Crystal & System & Theory & Remark & Result \\
\hline
regular Si-O bond near the interface of SiO2 on Si(001) & 0.7 Å into the amorphous SiO2 from interface 1, total charge 0, reaction: among the atoms of Si-O + H2O, a step that breaks O-H and forms Si-O and O-H & RPBE & one path at one site in one model; a more direct path may be much lower; not checked against measurements & TS energy referenced to the separated reactants, neutral site and gas-phase H$_{2}$O 1.94 eV \\
regular Al-Sn bond near the interface of amorphous Al2O3 on SnO(001) & 0.7 Å into the SnO from interface 1, total charge 0, reaction: Al-Sn + H2O → Al-OH + H-Sn & HISS & one path at one site in one model; an end point may not be fully relaxed; not checked against measurements & TS energy referenced to the separated reactants, neutral site and gas-phase H$_{2}$O 1.97 eV; final-state energy relative to the isolated neutral site and gas-phase H$_{2}$O 0.35 eV \\
regular Si-Si bonding site near the interface of Si(001) with Si$_{4}$O$_{5}$N$_{2}$ & 0.1 Å into the amorphous Si4O5N2 from interface 2, total charge 0, reaction: among the atoms of Si-Si + H2O, a step that breaks Si-Si and O-H and forms Si-H, Si-O and Si-H & DFT-r2SCAN & one path at one site in one model; a more direct path may be much lower; not checked against measurements & TS energy referenced to the separated reactants, neutral site and gas-phase H$_{2}$O 2.15 eV \\
a regular Si-O bond near the interface of SiO2 on the polar faces of 4H-SiC & 0.1 Å into the amorphous SiO2 from interface 1, the Si face, (0001), of 4H-SiC against SiO2, total charge 0, reaction: Si-O + H2O → Si-OH + H-O & RPBE & one path at one site in one model; the bonds that change differ from those named; more than one step, with one saddle converged; not checked against measurements & TS energy referenced to the separated reactants, neutral site and gas-phase H$_{2}$O 3.00 eV \\
regular Si-O bond near the interface of orthorhombic Hf0.5Zr0.5O2(100) on amorphous SiO2 & 0.6 Å into the amorphous SiO2 from interface 1, total charge 0, reaction: among the atoms of Si-O + H2O, a step that breaks Hf-O, Hf-O and O-H and forms Hf-O and O-H & DFT-r2SCAN & one path at one site in one model; a more direct path may be much lower; not checked against measurements & TS energy referenced to the separated reactants, neutral site and gas-phase H$_{2}$O 0.79 eV \\
regular Ge-Ge bond site in the near-interface region of Ge(001) with a nitrided GeO$_{2}$ dielectric & 1.1 Å into the Ge from interface 2, total charge 0, reaction: among the atoms of Ge-Ge + H2O, a step that breaks Ge-Ge and O-H and forms Ge-H and Ge-H & DFT-HSE06 & one path at one site in one model; a more direct path may be much lower; not checked against measurements & TS energy referenced to the separated reactants, neutral site and gas-phase H$_{2}$O 2.49 eV \\
near-interface regular Al–O bond, a-Al$_{2}$O$_{3}$ on a-InGaZn$_{4}$O$_{7}$ & 2.9 Å into the amorphous Al2O3 from interface 1, total charge 0, reaction: Al-O + H2O → Al-OH + H-O & r²SCAN+rVV10 & one path at one site in one model; the bonds that change differ from those named; more than one step, with one saddle converged; not checked against measurements & TS energy referenced to the separated reactants, neutral site and gas-phase H$_{2}$O 1.22 eV \\
a regular In-O bond near the interface of amorphous Al2O3 on bixbyite In2O3(001) & 0.6 Å into the bixbyite In2O3 from interface 2, total charge 0, reaction: In-O + H2O → In-OH + H-O & HISS & one path at one site in one model; not checked against measurements & TS energy referenced to the separated reactants, neutral site and gas-phase H$_{2}$O 1.22 eV; final-state energy relative to the isolated neutral site and gas-phase H$_{2}$O 0.91 eV \\
ordinary near-interfacial Si–Si bond in a SiO$_{2}$-on-Si$_{0.5}$Ge$_{0.5}$(001) stack (Si$_{0.5}$Ge$_{0.5}$ strained to a$_{∥}$ = a_Si) & 1.6 Å into the Si0.5Ge0.5 from interface 1, total charge 0, reaction: among the atoms of Si-Si + H2O, a step that breaks Si-Si and O-H and forms Si-O, Si-H and Si-O & DFT-HSE06 & one path at one site in one model; a more direct path may be much lower; not checked against measurements & TS energy referenced to the separated reactants, neutral site and gas-phase H$_{2}$O 2.48 eV \\
an O vacancy near the interface of amorphous SiO2 on amorphous InGaZnO4 (model 2) & 1.8 Å into the amorphous SiO2 from interface 1, total charge 0, reaction: Si-Si + H2O → Si-OH + H-Si & r²SCAN+rVV10 & one path at one site in one model; the bonds that change differ from those named; may include a change elsewhere in the stack; more than one step, with one saddle converged; not checked against measurements & TS energy referenced to the separated reactants, neutral site and gas-phase H$_{2}$O -0.34 eV \\
near-interface regular Zr–O bond, a-ZrO$_{2}$ on a-SiO$_{2}$ & 2.1 Å into the amorphous ZrO2 from interface 1, total charge 0, reaction: Zr-O + H2O → Zr-OH + H-O & RPBE & one path at one site in one model; the bonds that change differ from those named; an end point may not be fully relaxed; may include a change elsewhere in the stack; more than one step, with one saddle converged; not checked against measurements & TS energy referenced to the separated reactants, neutral site and gas-phase H$_{2}$O 1.76 eV \\
near-interface regular Si–O bond, a-La$_{2}$O$_{3}$ on a-SiO$_{2}$ & 2.7 Å into the amorphous SiO2 from interface 1, total charge 0, reaction: Si-O + H2O → Si-OH + H-O & RPBE & one path at one site in one model; more than one step, with one saddle converged; not checked against measurements & TS energy referenced to the separated reactants, neutral site and gas-phase H$_{2}$O 1.65 eV \\
near-interface regular In–O bond, a-HfO$_{2}$ on a-InGaZn$_{4}$O$_{7}$ & 0.7 Å into the amorphous InGaZn4O7 from interface 2, total charge 0, reaction: among the atoms of In-O + H2O, a step that breaks Zn-O, O-Hf, Hf-O, Hf-O and O-H and forms In-O, Zn-O, Hf-O and O-H & HISS & one path at one site in one model; a more direct path may be much lower; not checked against measurements & TS energy referenced to the separated reactants, neutral site and gas-phase H$_{2}$O 0.24 eV \\
near-interface regular Hf–O bond, a-HfO$_{2}$ on a-InGa$_{3}$Zn$_{2}$O$_{8}$ & 3.0 Å into the amorphous HfO2 from interface 1, total charge 0, reaction: Hf-O + H2O → Hf-OH + H-O & RPBE & one path at one site in one model; a route with other bond changes is lower; may include a change elsewhere in the stack; not checked against measurements & TS energy referenced to the separated reactants, neutral site and gas-phase H$_{2}$O 2.49 eV \\
a regular As-As bond near the interface of Al2O3 on As-terminated GaAs(001) & 1.0 Å into the GaAs from interface 1, the upper As-terminated (001) face of GaAs against Al2O3, total charge 0, reaction: As-As + H2O → As-OH + H-As & RPBE & one path at one site in one model; an end point may not be fully relaxed; more than one step, with one saddle converged; not checked against measurements & TS energy referenced to the separated reactants, neutral site and gas-phase H$_{2}$O 2.01 eV \\
near-interface regular Hf–O bond, a-HfO$_{2}$ on a-SiO$_{2}$ & 2.1 Å into the amorphous HfO2 from interface 1, total charge 0, reaction: among the atoms of Hf-O + H2O, a step that breaks Hf-O, Hf-O, Hf-O and O-H and forms Hf-O, Hf-O, Hf-O, Hf-O, Hf-O and O-H & DFT-HSE06 & one path at one site in one model; a more direct path may be much lower; not checked against measurements & TS energy referenced to the separated reactants, neutral site and gas-phase H$_{2}$O 2.15 eV \\